At the LAK on r2SCAN geometries level, a Zn atom (bonded to 4 O; 3.73 Å from the defect) at an O vacancy (charge 0; the missing O was bonded to 4 Zn; nearest metals Zn at 1.6 Å, Zn at 1.7 Å, Zn at 1.7 Å, Zn at 2.0 Å and Zn at 3.1 Å) in amorphous gallium zinc oxide with an atomic Ga:Zn ratio of 1:5 (remark: such values missed their lab check; a learned potential made the glass) shows a ⁶⁷Zn quadrupolar coupling constant C_Q of 14.1 MHz.